Relaxed structures from a DFT study of an ordered monolayer of the phosphonic acid C2H7O3P (R-PO(OH)2 → RPO3H* + H*, R = ethyl, H* on a surface anion) on bare AlN(10-10)

They can include metastable forms, forms that only their symmetry keeps from distorting, and reference structures, such as a clean host or a free molecule. Many lattices were held, and may come from another functional. Learned potentials proposed many of the starting structures, and made any amorphous part.

A slab (24 Al, 4 C, 14 H, 24 N, 6 O and 2 P atoms), relaxed in rev-vdW-DF2 with the first 24 atoms held:
74
Lattice="8.2133 4.3864 0 -2.3426 4.3864 0 0 0 36" pbc="T T F"
N 0.482 2.393 1
N 3.22 3.856 1
N 5.958 5.318 1
Al 1.306 0.851 1.201
Al 4.044 2.313 1.201
Al 6.782 3.775 1.201
Al -1.162 2.178 1.763
Al 1.576 3.64 1.763
N -2.057 3.853 1.84
Al 4.313 5.102 1.763
N 0.681 5.315 1.84
N 3.419 6.777 1.84
N -0.898 1.683 3.64
N 1.839 3.146 3.64
N 4.577 4.608 3.64
Al -0.01 0.019 3.68
Al 2.728 1.481 3.68
Al 5.466 2.944 3.68
Al 0.197 2.927 4.512
Al 2.935 4.389 4.512
N -0.699 4.605 4.535
Al 5.672 5.851 4.512
N 2.039 6.067 4.535
N 4.776 7.529 4.535
N 0.468 2.419 6.325
Al 6.832 3.661 6.348
N 3.205 3.878 6.333
N 5.946 5.34 6.324
Al 1.373 0.749 6.35
Al 4.102 2.201 6.357
Al -1.176 2.202 7.217
Al 1.554 3.675 7.223
N -2.07 3.878 7.24
Al 4.298 5.13 7.218
N 0.664 5.348 7.269
N 3.407 6.801 7.258
N 1.763 3.087 9.015
Al 8.198 4.412 9.022
N 4.672 4.614 9.006
N 7.313 6.069 9.021
Al 0.478 5.882 9.119
Al 3.08 7.24 9.102
H 2.212 3.876 9.52
H 3.771 4.678 9.52
Al 0.142 2.92 9.938
N -0.706 4.598 9.898
Al 5.707 5.863 9.938
N 4.803 7.505 9.898
N 2.06 6.042 9.997
H -0.859 4.894 10.876
H 4.623 7.815 10.868
O 6.074 5.347 11.593
O 0.303 2.483 11.653
Al 2.043 6.093 11.854
O 2.747 2.576 12.114
O 3.674 5.278 12.281
P 1.4 3.069 12.601
O 5.179 3.225 12.599
P 5.049 4.752 12.615
O 1.241 4.599 12.652
H 6.049 7.363 13.642
H 1.035 1.312 14.143
C 1.085 2.41 14.249
C 5.596 5.315 14.24
H 4.429 7.139 14.336
H 6.639 4.978 14.355
C 5.477 6.828 14.42
H 0.095 2.765 14.578
H 3.164 2.445 14.909
H 4.995 4.775 14.991
C 2.182 2.815 15.241
H 2.243 3.912 15.332
H 5.862 7.138 15.406
H 1.98 2.4 16.24

A slab (24 Al, 4 C, 14 H, 24 N, 6 O and 2 P atoms), relaxed in rev-vdW-DF2 with the first 24 atoms held:
74
Lattice="8.2133 4.3864 0 -2.3426 4.3864 0 0 0 36" pbc="T T F"
N 0.482 2.393 1
N 3.22 3.856 1
N 5.958 5.318 1
Al 1.306 0.851 1.201
Al 4.044 2.313 1.201
Al 6.782 3.775 1.201
Al -1.162 2.178 1.763
Al 1.576 3.64 1.763
N -2.057 3.853 1.84
Al 4.313 5.102 1.763
N 0.681 5.315 1.84
N 3.419 6.777 1.84
N -0.898 1.683 3.64
N 1.839 3.146 3.64
N 4.577 4.608 3.64
Al -0.01 0.019 3.68
Al 2.728 1.481 3.68
Al 5.466 2.944 3.68
Al 0.197 2.927 4.512
Al 2.935 4.389 4.512
N -0.699 4.605 4.535
Al 5.672 5.851 4.512
N 2.039 6.067 4.535
N 4.776 7.529 4.535
Al 1.368 0.747 6.347
N 0.46 2.415 6.333
Al 6.836 3.661 6.349
N 3.202 3.878 6.324
N 5.954 5.343 6.33
Al 4.103 2.205 6.353
Al 1.551 3.677 7.208
N -2.065 3.878 7.244
Al 4.297 5.133 7.202
N 0.662 5.349 7.26
Al 7.038 6.582 7.254
N 3.406 6.8 7.254
N 1.761 3.096 8.996
Al 8.204 4.398 9.031
N 4.672 4.608 8.965
Al 2.799 1.495 9.094
N -0.893 1.671 9.089
Al 3.101 7.256 9.101
H 2.226 3.873 9.5
H 3.791 4.625 9.506
N -0.705 4.604 9.908
N 4.82 7.481 9.878
Al 0.166 2.94 9.966
Al 5.678 5.816 9.979
N 2.012 6.112 9.996
H -0.9 4.867 10.891
H 4.832 7.766 10.882
O 5.582 5.221 11.62
O 0.548 2.71 11.678
Al 2.012 6.083 11.809
O 2.349 4.409 12.372
O 2.745 1.925 12.591
O 5.368 2.884 12.61
P 1.691 3.045 12.672
O 7.608 4.08 12.654
P 6.117 4.255 12.739
H 4.446 5.168 14.145
H -0.018 3.563 14.188
H 0.353 0.984 14.301
C 0.968 3.084 14.317
C 5.527 4.991 14.278
H 5.998 5.987 14.351
H 1.588 3.767 14.923
C 0.845 1.705 14.973
H 1.839 1.312 15.23
H 5.293 3.153 15.429
C 5.806 4.125 15.509
H 6.883 3.925 15.622
H 0.257 1.78 15.901
H 5.454 4.623 16.426

A slab (24 Al, 4 C, 14 H, 24 N, 6 O and 2 P atoms), relaxed in rev-vdW-DF2 with the first 24 atoms held:
74
Lattice="-7.8182 1.4622 0 -0.3952 -5.8486 0 0 0 36" pbc="T T F"
N -2.651 -4.917 1
N -7.731 -1.993 1
N -4.993 -0.531 1
Al -6.907 -3.536 1.201
Al -4.17 -2.074 1.201
Al -1.432 -0.612 1.201
Al -1.557 -3.671 1.763
N -5.19 -3.458 1.84
N -2.452 -1.996 1.84
Al -6.638 -0.746 1.763
Al -3.9 0.716 1.763
N -7.532 0.928 1.84
N -1.293 -4.165 3.64
N -6.374 -1.241 3.64
N -3.636 0.221 3.64
Al -0.405 -5.829 3.68
Al -5.485 -2.905 3.68
Al -2.747 -1.443 3.68
Al -2.936 -4.384 4.512
N -6.57 -4.168 4.535
Al -0.198 -2.921 4.512
N -3.832 -2.706 4.535
N -1.094 -1.244 4.535
Al -5.279 0.003 4.512
N -2.662 -4.888 6.342
Al -6.856 -3.645 6.342
Al -4.109 -2.183 6.343
N -7.749 -1.97 6.325
Al -1.374 -0.715 6.344
N -5.005 -0.506 6.335
Al -4.305 -5.113 7.248
N -5.203 -3.44 7.228
N -2.462 -1.964 7.248
Al -6.66 -0.721 7.224
Al -1.561 -3.646 7.253
N -7.554 0.961 7.259
Al -5.499 -2.906 9.009
Al -2.737 -1.423 9.043
N -6.396 -1.252 9.003
Al -0.418 -5.83 9.072
N -1.282 -4.155 9.07
N -3.628 0.235 9.079
N -3.837 -2.693 9.838
N -6.554 -4.207 9.874
N -1.094 -1.26 9.939
Al -5.294 -0.035 9.927
Al -2.934 -4.339 9.96
Al -8.003 -1.453 9.991
H -3.991 -2.471 10.84
H -6.576 -3.913 10.871
H -1.341 -1.046 10.943
O -5.289 -0.627 11.587
O -2.632 -4.431 11.674
O -7.53 -1.781 11.674
O -5.451 -3.09 12.273
P -6.107 -1.726 12.351
O -2.211 -0.933 12.595
P -2.811 -5.335 12.943
H -4.715 -4.23 13.111
O -4.238 -5.01 13.549
H -0.68 -4.677 13.738
H -6.427 0.937 13.706
H -0.171 -1.381 13.802
H -2.194 -2.604 14.028
C -6.254 -1.198 14.054
C -1.675 -4.724 14.205
C -6.975 0.134 14.22
H -5.215 -1.149 14.421
H -6.763 -2.014 14.594
C -2.086 -3.375 14.805
H -1.637 -5.506 14.981
H -3.044 -3.468 15.337
H -7.046 0.403 15.285
H -1.328 -3.032 15.527

A slab (16 Al, 2 C, 7 H, 16 N, 3 O and 1 P atoms), relaxed in rev-vdW-DF2 with the first 16 atoms held:
45
Lattice="-5.0804 2.9243 0 -0.3952 -5.8486 0 0 0 36" pbc="T T F"
N -4.994 -0.531 1
N -2.256 0.931 1
Al -4.17 -2.074 1.201
Al -1.432 -0.612 1.201
Al -1.557 -3.671 1.763
N -2.452 -1.996 1.84
Al -3.9 0.716 1.763
N -4.794 2.39 1.84
N -1.293 -4.165 3.64
N -3.636 0.221 3.64
Al -0.405 -5.829 3.68
Al -2.747 -1.443 3.68
Al -2.936 -4.384 4.512
Al -0.198 -2.921 4.512
N -3.832 -2.706 4.535
N -1.094 -1.244 4.535
Al -4.113 -2.181 6.343
Al -1.375 -0.719 6.343
N -5.005 -0.504 6.332
N -2.272 0.956 6.332
Al -1.574 -3.64 7.226
N -4.804 2.408 7.237
N -2.472 -1.958 7.257
Al -3.909 0.731 7.255
Al -0.408 -5.824 9.02
N -1.295 -4.162 9.007
Al -2.752 -1.435 9.067
N -3.638 0.225 9.089
N -3.83 -2.723 9.89
N -1.081 -1.255 9.89
Al -2.916 -4.372 9.959
Al -0.219 -2.932 9.96
H -4.066 -2.534 10.887
H -1.108 -0.954 10.888
O -5.308 -0.526 11.638
O -2.085 1.195 11.638
P -1.084 -4.557 12.378
O -5.061 2.89 12.376
H -3.108 -2.599 13.446
H -1.507 -1.779 13.463
C -1.441 -3.891 14.01
C -2.14 -2.526 13.968
H -2.057 -4.65 14.523
H -0.475 -3.838 14.54
H -2.336 -2.167 14.991

A slab (16 Al, 2 C, 7 H, 16 N, 3 O and 1 P atoms), relaxed in rev-vdW-DF2 with the first 16 atoms held:
45
Lattice="5.4756 2.9243 0 -2.3426 4.3864 0 0 0 36" pbc="T T F"
N 0.482 2.393 1
N 3.22 3.856 1
Al 1.306 0.851 1.201
Al 4.044 2.313 1.201
Al -1.162 2.178 1.763
Al 1.576 3.64 1.763
N -2.057 3.853 1.84
N 0.681 5.315 1.84
N -0.898 1.683 3.64
N 1.839 3.146 3.64
Al -0.01 0.019 3.68
Al 2.728 1.481 3.68
Al 0.197 2.927 4.512
Al 2.935 4.389 4.512
N -0.699 4.605 4.535
N 2.039 6.067 4.535
Al 1.357 0.74 6.344
Al 4.106 2.209 6.344
N 0.459 2.414 6.332
N 3.215 3.886 6.333
Al 1.563 3.662 7.218
N 0.668 5.338 7.225
Al -1.175 2.202 7.263
N -2.074 3.884 7.27
Al 2.726 1.484 9.012
N 1.839 3.143 9.001
Al -0.015 0.03 9.077
N -0.903 1.693 9.094
N -0.685 4.595 9.892
N 2.039 6.05 9.889
Al 0.221 2.942 9.96
Al 2.908 4.378 9.954
H -0.692 4.906 10.888
H 1.784 6.227 10.886
O 0.643 2.661 11.645
O 2.906 3.87 11.635
O 0.414 5.827 12.344
P 2.044 2.766 12.373
H 1.125 4.316 13.882
C 1.727 3.403 14.02
H 3.636 4.43 14.258
H 1.103 2.651 14.535
C 3.023 3.686 14.789
H 3.627 2.773 14.911
H 2.796 4.083 15.79

A slab (16 Al, 2 C, 7 H, 16 N, 3 O and 1 P atoms), relaxed in rev-vdW-DF2 with the first 16 atoms held:
45
Lattice="-5.0804 2.9243 0 -0.3952 -5.8486 0 0 0 36" pbc="T T F"
N -4.994 -0.531 1
N -2.256 0.931 1
Al -4.17 -2.074 1.201
Al -1.432 -0.612 1.201
Al -1.557 -3.671 1.763
N -2.452 -1.996 1.84
Al -3.9 0.716 1.763
N -4.794 2.39 1.84
N -1.293 -4.165 3.64
N -3.636 0.221 3.64
Al -0.405 -5.829 3.68
Al -2.747 -1.443 3.68
Al -2.936 -4.384 4.512
Al -0.198 -2.921 4.512
N -3.832 -2.706 4.535
N -1.094 -1.244 4.535
Al -4.113 -2.18 6.343
Al -1.375 -0.719 6.344
N -5.005 -0.503 6.332
N -2.272 0.955 6.331
Al -1.575 -3.641 7.225
N -4.803 2.408 7.238
N -2.473 -1.959 7.258
Al -3.908 0.732 7.254
Al -0.405 -5.822 9.021
N -1.295 -4.163 9.004
Al -2.753 -1.436 9.068
N -3.638 0.225 9.088
N -3.828 -2.727 9.897
N -1.081 -1.251 9.887
Al -2.913 -4.377 9.964
Al -0.221 -2.928 9.95
H -4.069 -2.54 10.896
H -1.117 -0.957 10.885
O -0.247 -3.432 11.628
O -2.074 1.158 11.637
P -1.079 -4.546 12.383
O -5.415 -2.927 12.409
H -2.262 -3.105 13.852
C -1.449 -3.836 13.998
H -4.968 0.608 14.051
H -1.854 -4.655 14.616
C -0.22 -3.181 14.643
H -4.462 -0.968 14.718
H -0.461 -2.836 15.66

A slab (40 Al, 4 C, 14 H, 40 N, 6 O and 2 P atoms), relaxed in rev-vdW-DF2 with the first 40 atoms held:
106
Lattice="-13.2937 -1.4621 0 -0.3952 -5.8486 0 0 0 36" pbc="T T F"
N -5.389 -6.379 1
N -13.207 -4.917 1
N -2.651 -4.917 1
N -10.469 -3.455 1
N -7.731 -1.993 1
Al -12.383 -6.46 1.201
Al -9.645 -4.998 1.201
Al -6.907 -3.536 1.201
Al -4.17 -2.074 1.201
Al -1.432 -0.612 1.201
N -10.665 -6.383 1.84
Al -4.295 -5.133 1.763
N -7.927 -4.92 1.84
Al -12.113 -3.671 1.763
Al -1.557 -3.671 1.763
N -5.19 -3.458 1.84
Al -9.376 -2.209 1.763
N -13.008 -1.996 1.84
N -2.452 -1.996 1.84
Al -6.638 -0.747 1.763
N -4.031 -5.627 3.64
N -11.849 -4.165 3.64
N -1.293 -4.165 3.64
N -9.112 -2.703 3.64
N -6.374 -1.241 3.64
Al -10.961 -5.829 3.68
Al -0.405 -5.829 3.68
Al -8.223 -4.367 3.68
Al -5.485 -2.905 3.68
Al -2.747 -1.443 3.68
N -12.045 -7.092 4.535
Al -5.674 -5.846 4.512
N -9.308 -5.63 4.535
Al -2.936 -4.384 4.512
N -6.57 -4.168 4.535
Al -10.754 -2.921 4.512
Al -0.198 -2.921 4.512
N -3.832 -2.706 4.535
Al -8.017 -1.459 4.512
N -1.094 -1.244 4.535
Al -12.328 -6.564 6.345
N -5.4 -6.355 6.35
Al -9.595 -5.111 6.344
N -13.213 -4.886 6.334
N -2.655 -4.876 6.326
Al -6.85 -3.66 6.34
N -10.488 -3.437 6.334
N -7.753 -1.987 6.321
Al -1.368 -0.708 6.341
Al -4.105 -2.187 6.36
Al -4.285 -5.093 7.232
N -7.938 -4.921 7.24
Al -1.573 -3.618 7.237
N -5.223 -3.441 7.245
Al -9.397 -2.19 7.226
N -13.014 -1.968 7.244
N -2.457 -1.937 7.238
Al -6.661 -0.756 7.216
N -10.682 -6.355 7.261
Al -12.127 -3.648 7.26
Al -0.422 -5.803 9.029
Al -8.222 -4.387 9.023
N -1.296 -4.139 9.017
N -9.105 -2.727 9.007
Al -10.974 -5.827 9.065
N -3.986 -5.579 9.07
N -11.845 -4.165 9.093
Al -5.431 -2.935 9.088
Al -2.756 -1.446 9.079
N -6.41 -1.298 9.053
Al -5.65 -5.897 9.73
N -12.04 -7.119 9.897
N -9.297 -5.66 9.89
N -6.538 -4.271 9.917
N -3.854 -2.633 9.891
Al -8.055 -1.487 9.949
N -1.072 -1.245 9.884
Al -2.948 -4.225 9.991
Al -10.734 -2.919 9.964
Al -0.221 -2.914 9.961
H -12.28 -6.923 10.893
H -9.336 -5.36 10.885
H -6.798 -4.087 10.913
H -1.141 -0.942 10.875
O -13.523 -4.909 11.638
O -2.476 -4.676 11.64
O -10.244 -3.218 11.632
O -7.999 -1.999 11.629
P -1.081 -4.554 12.38
O -8.12 -4.432 12.357
P -8.848 -3.116 12.369
O -13.251 -1.481 12.405
H -3.006 -2.492 13.324
H -9.724 -6.202 13.46
H -1.393 -1.746 13.502
H -10.912 -1.205 13.461
C -2.091 -2.476 13.937
C -1.45 -3.867 14.003
C -9.21 -2.464 14.004
C -9.939 -1.114 13.97
H -2.104 -4.599 14.507
H -9.809 -3.236 14.516
H -8.245 -2.394 14.533
H -0.497 -3.845 14.559
H -2.366 -2.131 14.946
H -10.523 -6.609 14.996

A slab (40 Al, 4 C, 14 H, 40 N, 6 O and 2 P atoms), relaxed in rev-vdW-DF2 with the first 40 atoms held:
106
Lattice="-1.9475 10.235 0 -7.8182 1.4622 0 0 0 36" pbc="T T F"
N -2.256 0.931 1
N -7.336 3.856 1
N -4.598 5.318 1
N -1.861 6.78 1
N -6.941 9.704 1
Al -6.512 2.313 1.201
Al -3.774 3.775 1.201
Al -1.037 5.237 1.201
Al -6.117 8.161 1.201
Al -3.379 9.623 1.201
Al -1.162 2.178 1.763
N -4.794 2.39 1.84
N -2.057 3.852 1.84
Al -6.243 5.102 1.763
Al -3.505 6.564 1.763
N -7.137 6.777 1.84
N -4.399 8.239 1.84
Al -8.585 9.489 1.763
Al -5.847 10.951 1.763
N -9.48 11.163 1.84
N -0.898 1.683 3.64
N -5.979 4.608 3.64
N -3.241 6.07 3.64
N -8.321 8.994 3.64
N -5.583 10.456 3.64
Al -0.01 0.019 3.68
Al -5.09 2.944 3.68
Al -2.352 4.406 3.68
Al -7.433 7.33 3.68
Al -4.695 8.792 3.68
Al -2.541 1.465 4.512
N -6.175 1.681 4.535
N -3.437 3.143 4.535
Al -7.621 4.389 4.512
Al -4.884 5.851 4.512
N -8.517 6.067 4.535
Al -2.146 7.314 4.512
N -5.78 7.529 4.535
N -3.042 8.991 4.535
Al -7.226 10.238 4.512
N -2.26 0.962 6.325
Al -6.444 2.209 6.348
Al -3.725 3.67 6.349
N -7.335 3.883 6.335
Al -0.984 5.121 6.341
N -4.625 5.339 6.334
N -1.884 6.793 6.322
Al -3.317 9.517 6.337
N -6.95 9.732 6.348
Al -6.058 8.041 6.355
Al -3.891 0.753 7.226
Al -1.162 2.206 7.225
N -2.077 3.871 7.24
Al -3.537 6.594 7.229
N -7.171 6.795 7.241
N -4.404 8.283 7.226
Al -8.613 9.491 7.21
N -9.479 11.179 7.232
N -4.81 2.422 7.289
Al -6.255 5.128 7.277
Al -7.815 1.467 9.02
N -0.861 1.672 9.007
Al -2.376 4.423 9.025
N -3.276 6.07 9.012
N -8.36 8.964 9.042
Al -5.082 2.966 9.111
N -5.98 4.618 9.122
Al -7.4 7.317 9.072
Al -4.711 8.751 9.058
N -5.532 10.475 9.053
Al -7.204 10.195 9.723
N -6.124 1.593 9.932
N -3.401 3.112 9.919
N -8.532 6.051 9.886
Al -2.195 7.29 9.936
N -5.815 7.589 9.881
N -3.024 8.973 9.865
Al -2.475 1.474 9.96
Al -7.647 4.395 9.966
Al -4.933 5.986 10.001
H -6.432 1.744 10.924
H -3.426 3.441 10.907
H -0.926 4.799 10.883
H -3.085 9.255 10.862
O -2.048 1.11 11.632
O -7.648 3.859 11.643
O -4.423 5.581 11.65
O -2.163 6.79 11.619
O -9.646 11.645 12.308
P -0.64 1.249 12.362
P -3.038 5.713 12.388
O -2.325 4.393 12.456
H -4.049 7.327 13.805
H -1.538 2.779 13.907
C -0.998 1.825 14.023
C -3.386 6.465 13.989
H -1.595 7.687 14.159
H -2.765 0.589 14.354
H -7.841 3.501 14.492
H -3.962 5.724 14.568
C -2.111 6.896 14.722
C -1.796 0.796 14.832
H -1.419 6.049 14.848
H -3.195 10.081 14.919
H -2.354 7.288 15.721
H -1.993 1.174 15.846

A slab (40 Al, 4 C, 14 H, 40 N, 6 O and 2 P atoms), relaxed in rev-vdW-DF2 with the first 40 atoms held:
106
Lattice="-13.2937 -1.4621 0 -0.3952 -5.8486 0 0 0 36" pbc="T T F"
N -5.389 -6.379 1
N -13.207 -4.917 1
N -2.651 -4.917 1
N -10.469 -3.455 1
N -7.731 -1.993 1
Al -12.383 -6.46 1.201
Al -9.645 -4.998 1.201
Al -6.907 -3.536 1.201
Al -4.17 -2.074 1.201
Al -1.432 -0.612 1.201
N -10.665 -6.383 1.84
Al -4.295 -5.133 1.763
N -7.927 -4.92 1.84
Al -12.113 -3.671 1.763
Al -1.557 -3.671 1.763
N -5.19 -3.458 1.84
Al -9.376 -2.209 1.763
N -13.008 -1.996 1.84
N -2.452 -1.996 1.84
Al -6.638 -0.747 1.763
N -4.031 -5.627 3.64
N -11.849 -4.165 3.64
N -1.293 -4.165 3.64
N -9.112 -2.703 3.64
N -6.374 -1.241 3.64
Al -10.961 -5.829 3.68
Al -0.405 -5.829 3.68
Al -8.223 -4.367 3.68
Al -5.485 -2.905 3.68
Al -2.747 -1.443 3.68
N -12.045 -7.092 4.535
Al -5.674 -5.846 4.512
N -9.308 -5.63 4.535
Al -2.936 -4.384 4.512
N -6.57 -4.168 4.535
Al -10.754 -2.921 4.512
Al -0.198 -2.921 4.512
N -3.832 -2.706 4.535
Al -8.017 -1.459 4.512
N -1.094 -1.244 4.535
Al -12.325 -6.584 6.341
N -5.395 -6.348 6.335
N -13.229 -4.91 6.322
N -2.67 -4.899 6.334
Al -6.844 -3.632 6.342
Al -4.114 -2.176 6.345
N -7.736 -1.952 6.327
Al -1.382 -0.723 6.344
Al -9.581 -5.111 6.361
N -10.48 -3.43 6.35
Al -7.049 -6.542 7.238
N -10.698 -6.364 7.246
N -7.933 -4.861 7.239
Al -12.137 -3.68 7.216
Al -1.579 -3.651 7.225
N -5.196 -3.43 7.243
Al -9.364 -2.168 7.232
N -13.018 -1.996 7.239
Al -4.31 -5.11 7.26
N -2.469 -1.968 7.261
Al -0.404 -5.847 9.022
N -1.287 -4.187 9.006
Al -5.503 -2.877 9.028
N -6.376 -1.214 9.02
Al -10.907 -5.858 9.089
N -4.028 -5.626 9.094
Al -8.233 -4.37 9.08
N -11.885 -4.221 9.053
N -9.067 -2.654 9.071
Al -2.762 -1.438 9.066
Al -10.732 -2.971 9.728
N -9.329 -5.558 9.891
N -6.548 -4.167 9.88
Al -0.237 -2.946 9.947
N -3.826 -2.731 9.893
N -11.619 -1.345 9.917
N -1.085 -1.27 9.889
Al -5.698 -5.835 9.962
Al -2.916 -4.378 9.962
Al -8.029 -1.301 9.993
H -12.276 -7.011 10.913
H -6.608 -3.866 10.874
H -4.074 -2.546 10.891
H -1.123 -0.97 10.884
O -5.721 -6.351 11.647
O -13.477 -4.915 11.629
O -2.427 -4.674 11.63
O -7.56 -1.755 11.645
P -1.032 -4.57 12.368
O -5.418 -2.946 12.356
P -6.156 -1.636 12.367
O -13.201 -1.499 12.359
H -3.098 -2.66 13.454
H -1.517 -1.805 13.458
H -7.412 -5.897 13.913
C -1.397 -3.916 14.002
C -2.128 -2.567 13.967
C -6.497 -1.015 14.022
H -8.29 -2.202 14.397
H -1.995 -4.69 14.514
H -0.432 -3.844 14.531
H -5.515 -0.808 14.481
H -6.78 -2.972 14.943
C -7.309 -2.01 14.857
H -2.32 -2.214 14.993
H -7.48 -1.618 15.871
